crystal & space group & functional & line resistivity at 8 nm linewidth and 300 K (square cross-section) [μΩ·cm] \\
\hline
trigonal Ag3 Mg1 Y2 & P$\bar{3}$m1 & DFT (PBEsol) & 77.9 \\
Zr5Ge3 & P63/mcm & DFT (PBEsol) & 33.4 \\
hexagonal N2 Ti2 V1 Zn1 & P6$_3$/mmc & DFT (PBEsol) & 92.8 \\
SnAsTe3 & R3m & DFT (PBEsol) & 57.4 \\